First-principles data

LAK on r²SCAN geometries gives an In atom (bonded to 4 O and 1 H; to 5 O without the defect; 1.90 Å from the defect) at interstitial H (charge -1; as H on metal; nearest metals In at 1.9 Å, In at 1.9 Å, In at 2.6 Å, In at 2.6 Å and In at 3.8 Å) in amorphous-phase In$_2$O$_3$ (remark: such values missed their lab check, which had only other elements; a learned potential made the glass; usually not the lowest form at this charge) a C_Q (e²qQ/h) of ¹¹⁵In of 300 MHz.

r2SCAN meta-GGA predicts that an In atom (bonded to 5 O; 3.59 Å from the defect) at an O vacancy holding one H (charge +1; as H on metal; the missing O was bonded to 3 In; nearest metals In at 1.9 Å, In at 2.2 Å, In at 2.8 Å, In at 3.3 Å and In at 3.6 Å) in amorphous 10:1:1 indium-gallium-zinc oxide (remark: such values missed their lab check, which had only other elements; a learned potential made the glass) has a C_Q (e²qQ/h) of ¹¹⁵In of 161 MHz and an asymmetry η$_Q$ of the quadrupole coupling tensor of 0.79.

r2SCAN meta-GGA gives an In atom (bonded to 5 O; 3.73 Å from the defect) at interstitial H (charge -1; as H on metal; nearest metals Zn at 1.6 Å, Zn at 1.7 Å, Zn at 2.5 Å, Zn at 2.9 Å and Zn at 3.1 Å) in amorphous InGaZnO$_4$ with a low mass density of 5.53 g cm⁻³ (remark: such values missed their lab check, which had only other elements; a learned potential made the glass; usually not the lowest form at this charge; includes a lasting rearrangement of the glass) a C_Q (e²qQ/h) of ¹¹⁵In of 285 MHz and an asymmetry η$_Q$ of the quadrupole coupling tensor of 0.80.

r2SCAN meta-GGA gives an In atom (bonded to 6 O; 3.49 Å from the defect) at an O vacancy (charge +2; the missing O was bonded to 2 Ga and 1 Zn; nearest metals Ga at 1.7 Å, Zn at 1.9 Å, Ga at 1.9 Å, Zn at 3.3 Å and In at 3.3 Å) in amorphous 1:1:2 indium-gallium-zinc oxide (remark: such values missed their lab check, which had only other elements; a learned potential made the glass; the structure isn't a minimum in HSE06; includes a lasting rearrangement of the glass) a C_Q (e²qQ/h) of ¹¹⁵In of 134 MHz and an asymmetry η$_Q$ of the quadrupole coupling tensor of 0.31.

LAK on r²SCAN geometries predicts that an In atom (bonded to 6 O; 3.60 Å from the defect) at interstitial H (charge +1; as a hydroxyl; nearest metals In at 2.3 Å, In at 2.6 Å, In at 2.7 Å, In at 2.7 Å and Ga at 3.0 Å) in amorphous In-Ga-Zn oxide (In:Ga:Zn = 2:2:1) (remark: such values missed their lab check, which had only other elements; a learned potential made the glass; includes a lasting rearrangement of the glass) has a C_Q (e²qQ/h) of ¹¹⁵In of -192 MHz.

HSE06 on r²SCAN geometries predicts that an In atom (neighbours O at 2.08, 2.15, 2.21, 2.21, 2.23 and 2.37 Å; nearest metal In at 3.04 Å; 2.6 Å from the defect) at interstitial H (charge +1; as a hydroxyl; nearest metals Ga at 2.5 Å, In at 2.6 Å, In at 2.6 Å, Zn at 2.8 Å and In at 2.9 Å) in amorphous In-Ga-Zn oxide (In:Ga:Zn = 2:1:1) (remark: such values missed their lab check, which had only other elements; a learned potential made the glass) has a C_Q (e²qQ/h) of ¹¹⁵In of -218 MHz and an asymmetry η$_Q$ of the quadrupole coupling tensor of 0.53.

r2SCAN meta-GGA gives an In atom (bonded to 6 O; to 5 O without the defect; 3.23 Å from the defect) at interstitial H (charge +1; as a hydroxyl; nearest metals Zn at 2.4 Å, Zn at 2.4 Å, In at 2.7 Å, In at 2.8 Å and In at 2.8 Å) in amorphous In-Ga-Zn oxide (In:Ga:Zn = 2:1:3) (remark: such values missed their lab check, which had only other elements; a learned potential made the glass) a C_Q (e²qQ/h) of ¹¹⁵In of 252 MHz and an asymmetry η$_Q$ of the quadrupole coupling tensor of 0.42.

r2SCAN meta-GGA gives an In atom (bonded to 6 O; 3.63 Å from the defect) at an O vacancy holding one H (charge -1; as H on metal; the missing O was bonded to 3 In and 1 Ga; nearest metals In at 1.7 Å, Ga at 2.2 Å, In at 2.2 Å, Ga at 2.5 Å and Ga at 3.5 Å) in amorphous In-Ga-O with In:Ga = 2:1 (remark: such values missed their lab check, which had only other elements; a learned potential made the glass; metals trap two of the electrons, and in HSE06 such forms are almost never as stable as charge +1; the sign means little, as η is near 1) a C_Q (e²qQ/h) of ¹¹⁵In of -77 MHz and an asymmetry η$_Q$ of the quadrupole coupling tensor of 0.98.

r2SCAN meta-GGA gives an In atom (bonded to 5 O; to 6 O without the defect; 2.63 Å from the defect) at an O vacancy (charge +2; the missing O was bonded to 3 In; nearest metals In at 2.3 Å, In at 2.6 Å, In at 2.6 Å, Zn at 2.9 Å and In at 2.9 Å) in amorphous In-Ga-Zn oxide (In:Ga:Zn = 5:1:3) (remark: such values missed their lab check, which had only other elements; a learned potential made the glass) a C_Q (e²qQ/h) of ¹¹⁵In of 80 MHz and an asymmetry η$_Q$ of the quadrupole coupling tensor of 0.51.

HSE06 on r²SCAN geometries predicts that an In atom (bonded to 4 O; to 5 O without the defect; 2.15 Å from the defect) at an O vacancy holding one H (charge +1; as H on metal; the missing O was bonded to 2 In and 2 Ga; nearest metals In at 2.2 Å, Ga at 2.4 Å, Ga at 2.4 Å, In at 2.8 Å and Ga at 3.4 Å) in amorphous In-Ga-O with In:Ga = 1:1 (remark: such values missed their lab check, which had only other elements; a learned potential made the glass) has a C_Q (e²qQ/h) of ¹¹⁵In of -145 MHz.

LAK on r²SCAN geometries gives an In atom (bonded to 5 O at 2.09 to 2.22 Å) in amorphous 3:1:1 indium-gallium-zinc oxide (no defects, quench #1) (remark: such values missed their lab check, which had only other elements; a learned potential made the glass) a C_Q (e²qQ/h) of ¹¹⁵In of 125 MHz.

HSE06 on r²SCAN geometries predicts that an In atom (neighbours O at 2.03, 2.14, 2.14 and 2.23 Å; H at 1.86 Å; nearest metal Ga at 3.12 Å; 1.86 Å from the defect) at an O vacancy holding one H (charge +1; as H on metal; the missing O was bonded to 3 In; nearest metals In at 2.0 Å, In at 2.2 Å, In at 2.2 Å, Ga at 3.0 Å and Zn at 3.1 Å) in amorphous In-Ga-Zn oxide (In:Ga:Zn = 4:2:3) (remark: such values missed their lab check, which had only other elements; a learned potential made the glass) has a C_Q (e²qQ/h) of ¹¹⁵In of 257 MHz and an asymmetry η$_Q$ of the quadrupole coupling tensor of 0.62.

LAK on r²SCAN geometries gives an In atom (bonded to 5 O; 3.53 Å from the defect) at an O vacancy holding one H (charge -1; as H on metal; the missing O was bonded to 2 In, 1 Ga and 1 Zn; nearest metals Ga at 1.9 Å, Zn at 1.9 Å, In at 2.1 Å, In at 2.3 Å and In at 3.7 Å) in amorphous 3:1:2 indium-gallium-zinc oxide (remark: such values missed their lab check, which had only other elements; a learned potential made the glass; metals trap two of the electrons, and in HSE06 such forms are almost never as stable as charge +1) a C_Q (e²qQ/h) of ¹¹⁵In of -265 MHz.

r2SCAN meta-GGA predicts that an In atom (bonded to 5 O and 1 H; to 6 O without the defect; 1.99 Å from the defect) at an O vacancy holding two H (charge 0; as two H on metals; the missing O was bonded to 1 In and 3 Zn; nearest metals Zn at 1.9 Å, Zn at 2.1 Å, Zn at 2.2 Å, In at 2.3 Å and Zn at 3.0 Å) in amorphous In-Zn-O with In:Zn = 1:3 (remark: such values missed their lab check, which had only other elements; a learned potential made the glass) has a C_Q (e²qQ/h) of ¹¹⁵In of -149 MHz and an asymmetry η$_Q$ of the quadrupole coupling tensor of 0.36.

HSE06 on r²SCAN geometries gives an In atom (bonded to 5 O; 3.84 Å from the defect) at an O vacancy (charge +2; the missing O was bonded to 3 In and 1 Zn; nearest metals In at 2.1 Å, Zn at 2.5 Å, In at 2.6 Å, In at 2.6 Å and In at 3.5 Å) in amorphous In-Zn-O with In:Zn = 1:1 (remark: such values missed their lab check, which had only other elements; a learned potential made the glass; includes a lasting rearrangement of the glass) a C_Q (e²qQ/h) of ¹¹⁵In of -489 MHz.

HSE06 on r²SCAN geometries gives an In atom (bonded to 5 O; 3.14 Å from the defect) at interstitial H (charge +1; as a hydroxyl; nearest metals In at 2.7 Å, In at 2.7 Å, In at 2.8 Å, In at 3.0 Å and In at 3.1 Å) in amorphous 4:1:1 indium-gallium-zinc oxide (remark: such values missed their lab check, which had only other elements; a learned potential made the glass; the structure isn't a minimum in HSE06; includes a lasting rearrangement of the glass; the sign means little, as η is near 1) a C_Q (e²qQ/h) of ¹¹⁵In of -373 MHz.